Computed values

Task: estimate the r2SCAN on r2SCAN+rVV10 geometries result for an O atom (bonded to H and C, and to Hf of the surface) of intact adsorbed CF3COOH on a-HfO₂ (6.7 OH/nm²) (θ = 0.84 nm⁻²) (remark: one small patch, and a learned potential made the glass; at best metastable, as a reacted form is lower; a bond of the surface opens).
Answer: ground-state QTAIM charge of O -1.18 e, final-state partial charge on O from Bader analysis, including the charge of the core hole -0.89 e and number of electrons gained by the adsorbate on core-hole formation from Bader analysis, which overestimates the charge transfer 0.25